Calculated properties

* monoclinic Co5Ti in #8: EAM (force field) lowest optical phonon at the zone centre (negative if imaginary) 88.30 cm⁻¹
* monoclinic W2Ta5 in #12: MACE-MPA-0 (machine-learned potential) lowest optical phonon at the zone centre (negative if imaginary) 92.87 cm⁻¹
* Al6NP4As in P3m1: GFN1-xTB (tight binding) lowest optical phonon at the zone centre (negative if imaginary) 40.89 cm⁻¹
* tetragonal InCoPd2 in #123: GGA-PBEsol lowest optical phonon at the zone centre (negative if imaginary) 120.2 cm⁻¹
* trigonal AlCuNiTi in #164: SevenNet-0 (machine-learned potential) lowest optical phonon at the zone centre (negative if imaginary) 70.40 cm⁻¹
* tetragonal Ga2YAg3Se6 in #82: PET-MAD-S 1.6 (machine-learned potential) lowest optical phonon at the zone centre (negative if imaginary) 11.58 cm⁻¹
* orthorhombic In5B2P5As2 in #44: SevenNet-0+D3(BJ) (machine-learned potential) lowest optical phonon at the zone centre (negative if imaginary) 10.71 cm⁻¹
* tetragonal Ag4CoY5 in #123: PET-OMat-S (machine-learned potential) lowest optical phonon at the zone centre (negative if imaginary) 34.83 cm⁻¹
* monoclinic ordered YCuSe0.75S0.25Te in #6: PET-MAD-S 1.6 (machine-learned potential) lowest optical phonon at the zone centre (negative if imaginary) 14.65 cm⁻¹
* cubic SrGeH6 in #225: rev-vdW-DF2 lowest optical phonon at the zone centre (negative if imaginary) -251.4 cm⁻¹
* cubic CuLuO3 in #221: SevenNet-0 (machine-learned potential) lowest optical phonon at the zone centre (negative if imaginary) -190.4 cm⁻¹
* C4H4O2 in P-1: HSE06+D3 lowest optical phonon at the zone centre (negative if imaginary) 65.06 cm⁻¹
* tetragonal MnV7 in #139: HSE lowest optical phonon at the zone centre (negative if imaginary) 110.6 cm⁻¹
* trigonal Sn3Ni2Co in #164: PET-OMat-S (machine-learned potential) lowest optical phonon at the zone centre (negative if imaginary) -34.33 cm⁻¹
* tetragonal Al3ZnCo4 in #123: HSE lowest optical phonon at the zone centre (negative if imaginary) 129.2 cm⁻¹
* MnRhGa in Pnma: SevenNet-l3i5 (machine-learned potential) (remark: not the ground state) lowest optical phonon at the zone centre (negative if imaginary) 56.40 cm⁻¹
* monoclinic Mo6C5 in #12: GGA-PBEsol lowest optical phonon at the zone centre (negative if imaginary) 110.6 cm⁻¹
* tetragonal ordered TiTa0.5Nb0.5CoAl5 in #139: MACE-MPA-0 (machine-learned potential) lowest optical phonon at the zone centre (negative if imaginary) 75.06 cm⁻¹
* InAlO2 in Cm: MACE-MPA-0 (machine-learned potential) lowest optical phonon at the zone centre (negative if imaginary) 56.99 cm⁻¹
* In3CuO in P4/mbm: DFT-LDA lowest optical phonon at the zone centre (negative if imaginary) -216.5 cm⁻¹
* trigonal TiIn2F6 in #164: PET-MAD-S 1.6 (machine-learned potential) lowest optical phonon at the zone centre (negative if imaginary) 30.15 cm⁻¹
* triclinic C12H16NiO2S8 in #2: PET-MAD-S 1.6+D3(BJ) (machine-learned potential) lowest optical phonon at the zone centre (negative if imaginary) -118.9 cm⁻¹
* triclinic C5H9NO3S in #1: PET-OMat-S+D3(BJ) (machine-learned potential) lowest optical phonon at the zone centre (negative if imaginary) 51.22 cm⁻¹
* orthorhombic Al4Ni2IrCu in #25: MACE-MPA-0 (machine-learned potential) lowest optical phonon at the zone centre (negative if imaginary) 55.34 cm⁻¹